Computed values

Formula  Case  Method  Remark  Summed spin population Σρ(C) [electrons]  Summed spin population Σρ(F) [electrons]  Summed spin population Σρ(Mg) [electrons]  Summed spin population Σρ(Si) [electrons]
4H-CSi  Mg_Si–F_C pair, polytype: 4H, defect charge: 0, total spin: 1/2, C site: hexagonal, Si site: quasi-cubic, approx. defect point group: C1  PBEsol on HSE06 geometries  this charge is never the stable one  0.26  0.10  0.03  0.61